Task: estimate the r²SCAN result for interstitial N at the coincidence interface of C54 TiSi2(001) with Ru(0001) (0.79 nm²/solute atom, surface cells 1:3, twist θ = 29.9°, ε(Ru) = 2% and 1.4%, a < b < c) (remark: not checked against measurements; an idealized interface, with no sites tried inside the Ru).
Answer: energy of the solute at its most stable segregation site minus that at an interstitial site in bulk TiSi₂ -0.33 eV

Task: estimate the LAK on r²SCAN geometries result for an O atom (bonded to 1 In and 3 Zn; 3.91 Å from the defect) at interstitial H (charge -1; as H on metal; nearest metals Zn at 1.6 Å, In at 1.9 Å, Zn at 2.7 Å, Zn at 2.8 Å and Zn at 2.8 Å) in amorphous In-Zn oxide (In:Zn = 1:2) (remark: such values missed their lab check; a learned potential made the glass; the structure isn't a minimum in HSE06; usually not the lowest form at this charge).
Answer: ¹⁷O NMR quadrupolar coupling parameter C_Q -1.47 MHz

Q: What does RPBE//rev-vdW-DF2 give for the reaction CH3O* → HCHO* + H* on Al/Sc-terminated Al3Sc(111) (remark: not checked against measurements)?
A: The energy of reaction with all species adsorbed separately is 0.42 eV.

Task: estimate the scalar-relativistic CCSD(T) result for an isolated neutral Mn–As atom pair (lowest-lying state found, unrestricted orbitals) (remark: unlike r2SCAN's).
Answer: 2M_S at R = 1.3 Å 4, 2M_S at R = 1.4 Å 2, 2M_S at R = 1.5 Å 2 and 2M_S at R = 1.6 Å 2

Task: estimate the RPBE//rev-vdW-DF2 result for ring cleavage of surface-bound cyclo[CCCHCHCHCH] to give the open-chain species CCHCHCHCHC* on Mo(110) (remark: not checked against measurements).
Answer: energy of reaction with all species adsorbed separately -0.07 eV

Q: What does r²SCAN on r²SCAN+rVV10 geometries give for a surface O atom (bonded to 3 Al; accepting an H bond from O; 2.9 Å below the adsorbate-free surface's top heavy atom) beside intact adsorbed WF6 on am-Al₂O₃ with a surface OH concentration of 7.2 per nm² (areal coverage of 0.90 per square nanometer) (remark: one small patch, and a learned potential made the glass; the surface is metastable, as it has a lower form; a bond of the surface opens)?
A: The ground-state Bader charge of O is -1.63 e and the final-state Bader charge of O, including the core-hole charge is -0.93 e.

Q: What does r²SCAN give for a W vacancy in W (space group Im-3m) (remark: not checked against measurements)?
A: The migration volume is 0.8 Å^3, the Vineyard prefactor is 19 THz and the absolute value of the saddle-point imaginary phonon frequency is 0.9 THz.

Task: estimate the PBE0-D3(BJ)//ωB97X-D3(BJ) result for the vapor-phase conversion of In(CH₃)₃ and SiH₂Cl₂ into In(CH₃)₂Cl and SiH₂ClCH₃ by exchange of ligands (remark: not checked against measurements).
Answer: ΔH‡ (298 K, singlet path, vs. separated reactants) 62.0 kJ/mol

Q: What does r²SCAN-D4//ωB97X-D3(BJ) give for the gas-phase dissociative electron attachment e⁻ + In(allyl)3 → In(allyl)2⁻ + allyl (remark: not checked against measurements)?
A: The thermochemical threshold E_th(0 K) is -0.30 eV.

Q: What does rev-vdW-DF2//r²SCAN+rVV10 give for the reaction OH(surface) + 1/2 Cl2(g) → Cl(surface) + 1/2 O2(g) + 1/2 H2(g) on m-ZrO₂(-111) with 4.5 bridging OH nm⁻², after Cl substitution of 0.8 OH nm⁻² (in-plane supercell area: 1.33 nm2) (remark: not checked against measurements)?
A: The ΔE_r averaged over coverage from 0 to this value is 0.99 eV.

Task: estimate the PBEsol result for randomly located ruthenium vacancy defects (V_Ru) in RuAl (space group Pm-3m) (concentration 24% on the ruthenium sublattice, 11.8 per 100 sites overall).
Answer: r.m.s. atomic displacement √⟨u²⟩ relative to the lattice sites 0.05 Å and largest principal strain against the perfect crystal at equal volume (in any cell, uncertain by up to 2 points) 0.3 %

Task: estimate the r²SCAN result for Sr:HfO₂ in the antipolar Pbca phase, 3.12 cation% Sr, with compensating V_O on 1.56% of O sites (polar-phase (001) in-plane lattice, ε_∥ = 0%, this phase in its lowest-energy epitaxial orientation, single quasirandom Hf₃₁SrO₆₃ supercell) (remark: not checked against measurements).
Answer: theoretical band gap (counting any defect levels) 4.76 eV